Q: What does HSE06+D3 give for Li2ZnSiTe4 (I-42m)?
A: The computed E_g^dir is 1.97 eV, the computed band gap with SOC is 1.64 eV, the crystallographic density D_x is 4.77 g/cm^3 and the ΔE vs. competing phases is 37 meV atom⁻¹.

Task: estimate the the study of a defect (r2SCAN+rVV10, against HSE06's band edges) result for a Zr atom occupying a Nb lattice site (ZrNb) in orthorhombic Tl5Nb2S4Br9 (Immm).
Answer: ΔE_f of the defect at midgap under optimal growth conditions for its formation 0.60 eV

Task: estimate the r2SCAN+rVV10 result for Lu5Pd2Bi (I4/mcm).
Answer: net magnetization 0.00 μB/atom

Task: estimate the DFT-HSE06 result for orthorhombic Ga3SiCN3 (Pmn2_1).
Answer: computed E_g^dir 3.51 eV